Simulation summary

When B segregated at the SiO₂/Si(001) interface on the Si site, roughened interface model (1.69×10¹⁴ cm⁻²) is calculated with DFT-HSE06 (remark: a nearly equal site gives another shift; energies inside the insulator are largely the cost of charging the slab; an idealized interface; this method failed its lab check), the relative energy when substituting for Si in the bulk-like region of Si (main interface site = 0) is -0.02 eV and the energy change on moving the impurity from the main interface site to a substitutional site in the second atomic layer of Si is 0.00 eV.
We ran DFT-r2SCAN on Al replacing Ge or Si at the interface of SiO₂ grown on Si₀.₇₅Ge₀.₂₅(001) (1.66×10¹⁴ cm⁻²) (remark: energies inside the insulator are largely the cost of charging the slab; an idealized interface; this method failed its lab check) and found that its E_rel (Ge site, Si₀.₇₅Ge₀.₂₅ interior, main interface site = 0) is 0.94 eV, its E_rel (Si site, Si₀.₇₅Ge₀.₂₅ interior, main interface site = 0) is 0.92 eV, its energy at the Si site in the sixth atomic layer of Si₀.₇₅Ge₀.₂₅ relative to the main interface site is 0.87 eV, its energy of the impurity replacing Si in the third atomic layer of Si₀.₇₅Ge₀.₂₅ with respect to the main interface site is 0.84 eV, its relative energy E_rel at the silicon site in the 1st atomic plane of Si₀.₇₅Ge₀.₂₅ (main interface site taken as zero) is 0.00 eV and its E_rel (Si site, SiO₂ interior, main interface site = 0) is 1.84 eV.
When Al substituting for Si at the MoSi₂(001)/Si(110) interface (1.59×10¹⁴ cm⁻²) is calculated with DFT-HSE06 (remark: the contact is strongly strained; an idealized interface; the same calculation in r2SCAN failed its lab check), the relative energy when substituting for Si in the bulk-like region of Si (main interface site = 0) is 1.67 eV, the energy change on moving the impurity from the main interface site to a substitutional site in the second atomic layer of Si is 1.02 eV, the relative energy E_rel at the silicon site in the 1st atomic plane of MoSi₂ (main interface site taken as zero) is 0.00 eV and the E_rel (Si site, MoSi₂ interior, main interface site = 0) is 0.63 eV.
We ran DFT-r2SCAN on Zn replacing Ge or Si at the interface between Ge and the Si(001) substrate (1.69×10¹⁴ cm⁻²) and found that its energy change on moving the impurity from the main interface site to a substitutional site in the second atomic layer of Ge is 0.00 eV and its relative energy when substituting for Ge in the bulk-like region of Ge (main interface site = 0) is -0.12 eV.
When Pt in place of Ti at the interface of TiC(111) on 4H-SiC(000-1) (3.05×10¹⁴ per cm²) is calculated with DFT-HSE06 (remark: a lone dopant may differ; an idealized interface; the same calculation in r2SCAN failed its lab check on Si and Ge), the relative energy E_rel at the titanium site in the 1st atomic plane of TiC (main interface site taken as zero) is 0.00 eV and the E_rel (Ti site, TiC interior, main interface site = 0) is 0.67 eV.
When B substituting for Si at the type-B CoSi₂(111)/Si(111) interface (1.95×10¹⁴ cm⁻²) is calculated with DFT-r2SCAN (remark: another sort of site lies lower; the contact is strongly strained; a lone dopant may differ; an idealized interface; this method failed its lab check), the E_rel (Co site, CoSi₂ interior, main interface site = 0) is -0.22 eV and the E_rel (Si site, CoSi₂ interior, main interface site = 0) is 0.64 eV.
We ran DFT-r2SCAN on In substituting for Ge or Si at the NiSi₀.₅Ge₀.₅(101̄)/Si₀.₅Ge₀.₅(111) interface (1.88×10¹⁴ cm⁻²) (remark: an idealized interface; this method failed its lab check) and found that its E_rel (Ge site, Si₀.₅Ge₀.₅ interior, main interface site = 0) is 1.39 eV, its E_rel (Si site, Si₀.₅Ge₀.₅ interior, main interface site = 0) is 1.30 eV, its energy at the Si site in the sixth atomic layer of Si₀.₅Ge₀.₅ relative to the main interface site is 1.31 eV, its energy of the impurity replacing Ge in the third atomic layer of Si₀.₅Ge₀.₅ with respect to the main interface site is 1.03 eV, its relative energy E_rel at the silicon site in the 1st atomic plane of Si₀.₅Ge₀.₅ (main interface site taken as zero) is 0.85 eV and its relative energy E_rel at the silicon site in the 1st atomic plane of NiSi₀.₅Ge₀.₅ (main interface site taken as zero) is 0.00 eV.
We ran DFT-r2SCAN on Te in place of Si at the interface of CoSi2(001) on Si(001), sevenfold (1.69×10¹⁴ per cm²) (remark: the contact is strongly strained; a lone dopant may differ; an idealized interface; this method failed its lab check) and found that its relative energy when substituting for Si in the bulk-like region of Si (main interface site = 0) is 1.08 eV, its relative energy (Si site in the 7th atomic layer of Si vs. main interface site) is 1.04 eV, its ΔE (substituting for Si in Si atomic layer 3, relative to the main interface site) is 0.38 eV, its energy change on moving the impurity from the main interface site to a substitutional site in the second atomic layer of Si is 0.46 eV, its ΔE vs. main interface site (Si site, atomic layer 1 of Si) is 0.26 eV and its ΔE (substituting for Si in CoSi₂ atomic layer 2, relative to the main interface site) is 0.00 eV.
When interstitial F at the NiSi₀.₅Ge₀.₅(010)/Si₀.₅Ge₀.₅(001) interface (1.62×10¹⁴ cm⁻²) is calculated with DFT-r2SCAN (remark: another sort of site lies lower; a nearly equal site gives another shift; a lone dopant may differ; an idealized interface; this method failed its lab check), the ΔE (interstitial in Si₀.₅Ge₀.₅ interior minus main interface site) is 1.15 eV, the energy at an interstitial site in the interface with respect to the main interfacial site is 0.00 eV, the relative energy E_rel at the silicon site in the 1st atomic plane of NiSi₀.₅Ge₀.₅ (main interface site taken as zero) is -0.08 eV, the ΔE (interstitial in NiSi₀.₅Ge₀.₅ interior minus main interface site) is 2.14 eV and the E_rel (Ni site, NiSi₀.₅Ge₀.₅ interior, main interface site = 0) is 1.38 eV.
We ran DFT-r2SCAN on O in place of As at the interface of In0.5Al0.5As on In0.5Ga0.5As(001) (1.44×10¹⁴ per cm²) and found that its E_rel (As site, In₀.₅Ga₀.₅As interior, main interface site = 0) is 1.00 eV, its energy for As-site substitution in the seventh In₀.₅Ga₀.₅As atomic plane with respect to the main interfacial site is 1.00 eV, its energy of the impurity replacing As in the third atomic layer of In₀.₅Ga₀.₅As with respect to the main interface site is 1.01 eV, its relative energy E_rel at the arsenic site in the 1st atomic plane of In₀.₅Ga₀.₅As (main interface site taken as zero) is 0.45 eV, its ΔE (substituting for As in In₀.₅Al₀.₅As atomic layer 2, relative to the main interface site) is 0.00 eV and its E_rel (As site, In₀.₅Al₀.₅As interior, main interface site = 0) is 0.02 eV.
When Ga substituting for Si at the C49-TiSi₂(010)/Si(001) interface (1.69×10¹⁴ cm⁻²) is calculated with DFT-HSE06 (remark: a nearly equal site gives another shift; the contact is strongly strained; an idealized interface; the same calculation in r2SCAN failed its lab check), the relative energy when substituting for Si in the bulk-like region of Si (main interface site = 0) is 1.17 eV, the ΔE (substituting for Si in Si atomic layer 3, relative to the main interface site) is 0.57 eV, the ΔE vs. main interface site (Si site, atomic layer 1 of Si) is 0.00 eV, the ΔE (Si-substitutional, 1st atomic layer of C49-TiSi₂, vs. main interface site) is 0.11 eV and the substitutional impurity energy on the Si site in bulk C49-TiSi₂, relative to the main interface site is 0.42 eV.
We ran DFT-r2SCAN on F-for-O substitution at the Au/β-Ga₂O₃ interface, Au(001) on β-Ga₂O₃(100) (2.83×10¹⁴ cm⁻²) (remark: a lone dopant may differ; an idealized interface; this method failed its lab check on Si and Ge) and found that its relative energy of a dopant substituting for O in bulk beta-Ga₂O₃ (main interface site = 0) is 0.96 eV, its energy relative to the main interface site for substitution of O in the 6th atomic layer of β-Ga₂O₃ is 0.88 eV, its energy of the impurity substituting for O in the fifth atomic layer of β-Ga₂O₃, relative to the main interface site is 0.68 eV, its energy relative to the main interface site (in place of O, in the third atomic layer of β-Ga2O3) is 0.33 eV and its relative energy of the impurity substituting for O in the first β-Ga₂O₃ atomic layer, referenced to the main interface site is 0.00 eV.
We ran DFT-HSE06 on Sb in place of Si at the interface of IrSi(001) on Si(111) (1.3×10¹⁴ per cm²) (remark: the contact is strongly strained; an idealized interface; the same calculation in r2SCAN failed its lab check) and found that its relative energy when substituting for Si in the bulk-like region of Si (main interface site = 0) is 1.00 eV, its ΔE (substituting for Si in Si atomic layer 3, relative to the main interface site) is 0.48 eV, its ΔE vs. main interface site (Si site, atomic layer 1 of Si) is 0.00 eV and its E_rel (Si site, IrSi interior, main interface site = 0) is 0.40 eV.
When H_i at the Pt(311)/GaN(101̄0) interface (2.02×10¹⁴ cm⁻²) is calculated with DFT-r2SCAN (remark: the contact is strongly strained; a lone dopant may differ; an idealized interface; this method failed its lab check on Si and Ge), the ΔE (interstitial in GaN interior minus main interface site) is 3.39 eV, the energy at an interstitial site in the interface with respect to the main interfacial site is 0.00 eV, the energy change on moving from the main interface site to an interstitial site in the bulk of platinum is 1.70 eV and the relative energy when substituting for Pt in the bulk-like region of Pt (main interface site = 0) is 1.65 eV.
We ran DFT-r2SCAN on the Si₀.₅Ge₀.₅/Si(001) heterojunction with Tl on an interfacial Ge or Si site (1.69×10¹⁴ cm⁻²) (remark: the alloy is an ordered stand-in) and found that its relative energy when substituting for Si in the bulk-like region of Si (main interface site = 0) is 0.24 eV, its energy change on moving the solute from the main interface site to a substitutional site in the 6th Si atomic layer is 0.24 eV, its ΔE (substituting for Si in Si atomic layer 3, relative to the main interface site) is 0.18 eV, its ΔE vs. main interface site (Si site, atomic layer 1 of Si) is 0.11 eV, its relative energy E_rel at the silicon site in the 1st atomic plane of Si₀.₅Ge₀.₅ (main interface site taken as zero) is 0.10 eV and its ΔE (substituting for Ge in Si₀.₅Ge₀.₅ atomic layer 2, relative to the main interface site) is 0.06 eV.
We ran DFT-HSE06 on Sb in place of Si at the interface of SiO2 on Si(111), graded model (1.95×10¹⁴ per cm²) (remark: a nearly equal site gives another shift; energies inside the oxide are probably several eV too high; an idealized interface; this method failed its lab check) and found that its relative energy when substituting for Si in the bulk-like region of Si (main interface site = 0) is -0.11 eV, its ΔE (substituting for Si in Si atomic layer 3, relative to the main interface site) is 0.00 eV and its E_rel (Si site, SiO₂ interior, main interface site = 0) is 5.07 eV.
We ran DFT-HSE06 on Au(001) contact on InP(001) with In replaced by Si at the interface (1.43×10¹⁴ cm⁻²) (remark: a nearly equal site gives another shift; an idealized interface; the same calculation in r2SCAN failed its lab check on Si and Ge) and found that its E_rel (In site, InP interior, main interface site = 0) is 0.71 eV, its energy of the impurity replacing In in the third atomic layer of InP with respect to the main interface site is 0.00 eV and its relative energy E_rel at the indium site in the 1st atomic plane of InP (main interface site taken as zero) is 0.13 eV.
When Co in place of Pt at the interface of PtSi(001) on Si(001) (0.84×10¹⁴ per cm²) is calculated with DFT-HSE06 (remark: an idealized interface; the same calculation in r2SCAN failed its lab check), the relative energy for Pt-site substitution in the fourth PtSi atomic layer (main interface site = 0) is 0.00 eV and the E_rel (Pt site, PtSi interior, main interface site = 0) is -0.38 eV.
When interstitial F at the CoSi₂(001)/Si₀.₅Ge₀.₅(001) interface (1.62×10¹⁴ cm⁻²) is calculated with DFT-r2SCAN (remark: another sort of site lies lower; the contact is strongly strained; a lone dopant may differ; an idealized interface; this method failed its lab check), the ΔE (interstitial in Si₀.₅Ge₀.₅ interior minus main interface site) is 1.33 eV, the relative energy E_rel at the germanium site in the 1st atomic plane of Si₀.₅Ge₀.₅ (main interface site taken as zero) is -0.02 eV, the energy at an interstitial site in the interface with respect to the main interfacial site is 0.00 eV, the ΔE (interstitial in CoSi₂ interior minus main interface site) is 2.40 eV and the E_rel (Co site, CoSi₂ interior, main interface site = 0) is 1.38 eV.
When interstitial H at the Al₀.₅Ga₀.₅As/GaAs(001) interface (1.56×10¹⁴ cm⁻²) is calculated with DFT-HSE06, the ΔE (interstitial in GaAs interior minus main interface site) is 0.07 eV, the energy at an interstitial site in the interface with respect to the main interfacial site is 0.00 eV and the ΔE (interstitial in Al₀.₅Ga₀.₅As interior minus main interface site) is -0.07 eV.
We ran DFT-HSE06 on CoSi₂(111)/Si(111) interface (type B) with Pt substituted for Co (1.95×10¹⁴ cm⁻²) (remark: the contact is strongly strained; an idealized interface; the same calculation in r2SCAN failed its lab check) and found that its ΔE (substituting for Co in CoSi₂ atomic layer 2, relative to the main interface site) is 0.00 eV and its E_rel (Co site, CoSi₂ interior, main interface site = 0) is -0.50 eV.
We ran DFT-HSE06 on H as an interstitial at the interface of Ti5Si3(0001) on Si0.5Ge0.5(111) (1.88×10¹⁴ per cm²) (remark: the contact is strongly strained; an idealized interface; the same calculation in r2SCAN failed its lab check) and found that its ΔE (interstitial in Si₀.₅Ge₀.₅ interior minus main interface site) is 1.63 eV, its energy at an interstitial site in the interface with respect to the main interfacial site is -0.05 eV and its ΔE (interstitial in Ti₅Si₃ interior minus main interface site) is -0.72 eV.
When substitutional B at the Al(001)/Ge(001) interface, on the Ge site (1.55×10¹⁴ cm⁻²) is calculated with DFT-r2SCAN (remark: an idealized interface; this method failed its lab check), the relative energy when substituting for Ge in the bulk-like region of Ge (main interface site = 0) is 0.35 eV, the energy change on moving the solute from the main interface site to a substitutional site in the 6th Ge atomic layer is 0.21 eV, the ΔE (substituting for Ge in Ge atomic layer 3, relative to the main interface site) is 0.00 eV, the energy change on moving the impurity from the main interface site to a substitutional site in the second atomic layer of Ge is 0.26 eV, the ΔE vs. main interface site (Ge site, atomic layer 1 of Ge) is 0.29 eV and the energy change on moving from the main interface site to an interstitial site in the bulk of aluminum is 0.66 eV.
When the Si₀.₇₅Ge₀.₂₅/Si(001) heterojunction with Se on an interfacial Ge or Si site (1.69×10¹⁴ cm⁻²) is calculated with DFT-r2SCAN (remark: the alloy is an ordered stand-in), the relative energy when substituting for Si in the bulk-like region of Si (main interface site = 0) is 0.05 eV, the energy change on moving the solute from the main interface site to a substitutional site in the 6th Si atomic layer is 0.05 eV, the ΔE (substituting for Si in Si atomic layer 3, relative to the main interface site) is 0.04 eV, the energy change on moving the impurity from the main interface site to a substitutional site in the second atomic layer of Si is 0.04 eV, the ΔE vs. main interface site (Si site, atomic layer 1 of Si) is 0.09 eV and the relative energy E_rel at the silicon site in the 1st atomic plane of Si₀.₇₅Ge₀.₂₅ (main interface site taken as zero) is 0.05 eV.